Computed values

## Ca3Al2TiSn2O12 in I41/acd
r2SCAN with the gap of HSE06, with independent particles results
highest principal long-wave refractive index: 1.84
energy of the single oscillator that stands for its dispersion: 10.6 eV

## LiYTi2O6 in Pmc21, gap: G0W0
r2SCAN with the gap of G₀W₀@r2SCAN, with independent particles results
highest principal long-wave refractive index: 2.15
energy of the single oscillator that stands for its dispersion: 8.6 eV

## ZnBe₂N₂ in P-3m1
r2SCAN with the gap of HSE06, with independent particles results
highest principal long-wave refractive index: 2.37
energy of the single oscillator that stands for its dispersion: 8.7 eV

## LiAlP2S6 in P-31c
r2SCAN with the gap of HSE06, with independent particles results
highest principal long-wave refractive index: 2.55
energy of the single oscillator that stands for its dispersion: 6.6 eV

## Hf₇Sn₃O₂₀ in P2/c
r2SCAN with the gap of HSE06, with independent particles results
highest principal long-wave refractive index: 2.02
energy of the single oscillator that stands for its dispersion: 10.5 eV

## Be₂Ga₂SnO₇ in Cmc2₁, gap: own
r2SCAN with the gap of HSE06, with independent particles results
highest principal long-wave refractive index: 1.75
energy of the single oscillator that stands for its dispersion: 10.9 eV

## LiInS2 in R-3m, gap: G0W0
r2SCAN with the gap of G₀W₀@r2SCAN, with independent particles results
highest principal long-wave refractive index: 2.41
energy of the single oscillator that stands for its dispersion: 6.9 eV

## BiB3O6 in P21
r2SCAN with the gap of HSE06, with independent particles results
highest principal long-wave refractive index: 2.00
energy of the single oscillator that stands for its dispersion: 9.9 eV

## SrSn₃O₄ in P-62c
r2SCAN with the gap of HSE06, with independent particles results
highest principal long-wave refractive index: 2.41
energy of the single oscillator that stands for its dispersion: 5.1 eV

## Al₄AsP₃ in Amm2
r2SCAN+rVV10 with the gap of HSE06, with independent particles results
highest principal long-wave refractive index: 2.73
energy of the single oscillator that stands for its dispersion: 5.7 eV

## Li₂Mg₂S₃ in P6₃/mmc
r2SCAN with the gap of HSE06, with independent particles results
highest principal long-wave refractive index: 2.16
energy of the single oscillator that stands for its dispersion: 7.9 eV

## BeSiB₂S₆ in C2
r2SCAN+rVV10 with the gap of HSE06, with independent particles results
highest principal long-wave refractive index: 2.50
energy of the single oscillator that stands for its dispersion: 7.0 eV